Simulation summary

BaPbCu4O6 [C2/m] by r2SCAN (remark: doubtful: the cell and its end members may not have kept one structure) → energy of mixing from BaCu2O3 and PbCu2O3 in the Cmmm structure 0.708 meV/atom